Computed values

r2SCAN predicts that RbWO2F3 (space group Imma) has a spin-orbit-corrected cohesive energy E_coh of 5.16 eV/atom. r2SCAN predicts that Pt3IrNi2 (space group Cmmm, orthorhombic) has a 3d-projected electron count per Ni site in the occupied bands of 8.7, an occupied Ni 3d band center relative to the Fermi level of -1.98 eV, a 5d-projected electron count per Ir site in the occupied bands of 7.9, an occupied Ir 5d band center relative to the Fermi level of -3.36 eV, a 5d-projected electron count per Pt site in the occupied bands of 8.9 and an occupied Pt 5d band center relative to the Fermi level of -3.95 eV. r2SCAN predicts that Zr4C2Te (space group R-3m, rhombohedral) has a mass density of 6.81 g/cm³. r²SCAN+rVV10 predicts that C14H14S2 (space group P2_1, monoclinic) has a bulk/shear modulus ratio of 2.77, a speed of sound (longitudinal) of 3.34 km/s, a shear wave velocity of 1.65 km/s, an average sound speed v_avg of 1.85 km/s, a Debye temperature TD of 255 K and a glass limit of κ_lat of 0.79 W/m-K.